DFT results

* Sc6MnZn5 (Immm): DFT (r2SCAN) mean spins with what they induce (Mn) 2.93 μB
* LiInWF6 (C2/c): r2SCAN+U (remark: Some of its fitted couplings may be false, so none of these values can be relied on) mean spins with what they induce (W) 2 μB
* TlMnTiCl6 (Cc): r2SCAN+U+rVV10 mean spins with what they induce (Mn) 5 μB, mean spins with what they induce (Ti) 1 μB
* K2NaMnF6 (I4/mmm): r2SCAN+U mean spins with what they induce (Mn) 4 μB
* GdSbO4 (P21/c): DFT (r2SCAN) mean spins with what they induce (Gd) 7 μB
* Li3Fe(CO3)(PO4) (P21/m): r2SCAN+U mean spins with what they induce (Fe) 4 μB
* C3H6MnN4O4 (Pca21): r2SCAN+rVV10 mean spins with what they induce (Mn) 5 μB
* Hg2TcF5 (C2/m): DFT (r2SCAN) mean spins with what they induce (Tc) 3.2 μB
* KFePdO4 (P2/m): r2SCAN+U mean spins with what they induce (Fe) 5 μB
* hexagonal perovskite CsCuCl3 (P6122): r2SCAN+U+rVV10 mean spins with what they induce (Cu) 1 μB
* BiCrO3 (P21/c): DFT (r2SCAN) mean spins with what they induce (Cr) 2.93 μB
* Ba4Sm2Cu2O9 (P-4n2): DFT (r2SCAN) mean spins with what they induce (Cu) 0.67 μB
* Li2RuF6 (P42/mnm): DFT (r2SCAN) mean spins with what they induce (Ru) 2 μB
* BiMgIrO6 (P-31c): DFT (r2SCAN) mean spins with what they induce (Ir) 2 μB
* Sr2TiMoO6 (P21/c): r2SCAN+U mean spins with what they induce (Mo) 2 μB
* CrVMo2O6 (R3): DFT (r2SCAN) mean spins with what they induce (Cr) 2.85 μB, mean spins with what they induce (V) 1.89 μB